DFT results

tetragonal YInN$_2$ in P4/mmm / DFT (PBEsol) / bulk elastic modulus 167 GPa
monoclinic W$_3$Ta in P2/m / PET-OMAD-S (machine-learned potential) / bulk elastic modulus 264 GPa
tetragonal ScBiO$_4$ in I-4 / SevenNet-l3i5+D3(BJ) (machine-learned potential) / bulk elastic modulus 10 GPa
rhombohedral BiSbSe$_3$ in R3m / PBE+D3 / bulk elastic modulus 34 GPa
orthorhombic GaAl$_2$P$_3$ in Imm2 / PET-OMat-S (machine-learned potential) / bulk elastic modulus 79 GPa
tetragonal ordered NaMnAs$_{0.5}$Sb$_{0.5}$ in P4mm / PET-OMat-S (machine-learned potential) (remark: doubtful: it relaxed to a cell whose proportions differ from the given one's by over 8%) / bulk elastic modulus 38 GPa
orthorhombic ordered Ta$_{0.5}$Nb$_{0.5}$C in Pmm2 / PET-OMat-S (machine-learned potential) / bulk elastic modulus 270 GPa
monoclinic ordered ZnSe$_{0.75}$Te$_{0.25}$ in Cm / SevenNet-0 (machine-learned potential) / bulk elastic modulus 53 GPa
Pd2GeSi in P21/m / MACE-MPA-0 (machine-learned potential) / bulk elastic modulus 125 GPa
trigonal MnPt$_2$Co$_9$ in P-3m1 / SevenNet-l3i5 (machine-learned potential) / bulk elastic modulus 184 GPa
orthorhombic ordered Ge$_{0.25}$Si$_{0.75}$ in Cmcm / GFN1-xTB (tight binding) / bulk elastic modulus 81 GPa
tetragonal CoPtAl$_2$ in P4/mmm / DFT (PBEsol) / bulk elastic modulus 194 GPa
tetragonal InAl$_2$Bi$_3$ in I-4m2 / PET-MAD-S 1.6+D3(BJ) (machine-learned potential) / bulk elastic modulus 44 GPa
trigonal CuZnO$_2$ in P3m1 / MACE-MPA-0 (machine-learned potential) / bulk elastic modulus 127 GPa
cubic Ca$_3$NbO$_4$ in Pm-3m / PET-OMat-S (machine-learned potential) / bulk elastic modulus 104 GPa
chalcopyrite cadmium tin arsenide in I-42d / r²SCAN+D3(BJ) / bulk elastic modulus 58 GPa